Computed values

According to PBEsol, MnPtCu2 in P4/mmm (at 10 GPa) has a DOS within ~0.2 eV of EF of 0.384 states/eV per atom, a ⟨vF⟩ of 4.729 10⁵ m/s, a spin polarisation in the vicinity of the Fermi level of -25.37 %, a highest spin moment of any atom of 3.722 Bohr magnetons and an orbital part of the moment on the most strongly magnetic element of 0.012 Bohr magnetons.
According to r²SCAN, Ni₂AgSn in Ama2 (at 2 GPa) has a DOS within ~0.2 eV of EF of 0.599 states/eV per atom.
According to r²SCAN, Mn₃AuN in P4̄m2 (+1.5% biaxial strain in the (110) plane) has a total magnetic moment per atom of 0.00 μB/atom.
At the HSE06 level, SbAs₃Te₆ in P2₁/m shows a d_min(Te–first shell) of 2.598 Å and a longest Te bond length in the first coordination shell of 3.423 Å.
According to GAM, ordered Cd₀.₈Hg₀.₂Se in I4/mmm has a DOS within ~0.2 eV of EF of 0.399 states/eV per atom.
At the HSE06 level, Cu₄CdAl in C2/m shows a theoretical bandgap energy of 0.00 eV.
According to LDA, B2 IrAl (+0.75% uniaxial strain along [001]) (remark: doubtful) has a ⟨vF⟩ of 3.941 10⁵ m/s.
According to r²SCAN, Ca₄Au₂S in P2₁/m has a mass density of 4.728 g/cm3, a mean distance to the closest neighbouring atom of 2.761 Å, a unit cell dimension a of 7.107 Å, a length of lattice vector b of 7.004 Å, a lattice parameter c of 8.601 Å and a β angle of the conventional unit cell of 105.9 °.